First-principles data

amorphous Ti89Nb11 oxide
functional: r2SCAN+rVV10
remark: a learned potential made the glass
density ρ: 3.987 g/cm^3
modulus of elasticity in tension: 106 GPa
cation coordination number (mean): 5.53
mean bond distance: 1.935 Å
ΔE_f: -3.23 eV/atom

amorphous Fe51Co37Ta12
functional: r2SCAN
remark: a learned potential made the glass
density ρ: 9.708 g/cm^3
mean coordination number ⟨r⟩: 12.7
mean bond distance: 2.610 Å
ΔE_f: 0.0679 eV/atom